Computed values

Calculations on the (101) surface plane of PdRb2Br4Cl2 (space group I4/mmm, No. 139) (film thickness 5.9 Å) with PET-OMAD-S (machine-learned potential) yield a surface energy of 0.1 J/m2.
With r2SCAN, we obtain for the (010) surface plane of Pd2Nb (space group Immm, No. 71) (film thickness 11.7 Å) a surface energy of 2.5 J/m2.
Calculations on the (101) surface plane of IrTaCa (space group P4/nmm, No. 129) (film thickness 7.5 Å) with PET-OMAD-S (machine-learned potential) yield a surface energy of 1.5 J/m2.
Calculations on the (110) surface plane of Ga3PAs2 (space group C2221, No. 20) (film thickness 5.3 Å) with r2SCAN (remark: doubtful: the cells may differ in a second way, such as a distortion that only some of them made, so their differences needn't come from the stated change) yield a surface energy of 1.0 J/m2.
With BEEF-vdW, we obtain for the (10-10) surface plane of In6NiMgSr2 (space group P-3m1, No. 164) (film thickness 17.9 Å) (remark: doubtful: it includes the strain energy of another functional's geometry) a surface energy of 0.6 J/m2.
Calculations on the (100) surface plane of Sc5AsTe5 (space group C2/m, No. 12) (film thickness 12.0 Å) with r2SCAN+SOC (remark: doubtful: it includes the strain energy of another functional's geometry) yield a surface energy of 1.0 J/m2.
With HISS, we obtain for the (100) surface plane of Al2Au2Zr (space group P4/nmm, No. 129) (film thickness 6.1 Å) (remark: doubtful: it includes the strain energy of another functional's geometry) a surface energy of 1.6 J/m2.
Calculations on the (11-20) surface plane of AlZnCuCa (space group R3m, No. 160) (film thickness 8.5 Å) with r2SCAN yield a surface energy of 1.1 J/m2.
With r2SCAN+D3(BJ)-ATM, we obtain for the (100) surface plane of Ruddlesden-Popper ZrBa2O4 (film thickness 10.4 Å) a surface energy of 1.1 J/m2.
Calculations on the (11-20) surface plane of Ni2PtCo3 (space group P3m1, No. 156) (film thickness 5.1 Å) with r2SCAN yield a surface energy of 2.2 J/m2.
With PET-OMat-S (machine-learned potential), we obtain for the (100) surface plane of CuPdMg3 (space group Cmcm, No. 63) (film thickness 4.5 Å) a surface energy of 0.9 J/m2.
Calculations on the (11-20) surface plane of Ni3Pd2Co3 (space group R3m, No. 160) (film thickness 3.8 Å) with PET-OMat-S (machine-learned potential) yield a surface energy of 2.0 J/m2.